DFT results

Crystal; Case; Method; Remark; Distance from the Be atom to its nearest neighbour, O (charge +2) [Å]; Displacement of the Be atom from the lattice site (charge +2) [Å]; Distance from the Be atom to its nearest neighbour, O (charge +1) [Å]; Displacement of the Be atom from the lattice site (charge +1) [Å]; Distance from the Be atom to its nearest neighbour, O (charge 0) [Å]; Displacement of the Be atom from the lattice site (charge 0) [Å]
zircon-type hafnium orthosilicate; Be replacing Si; HSE06; this charge state isn't settled; 1.43; 0.43; 1.46; 0.44; 1.57; 0.19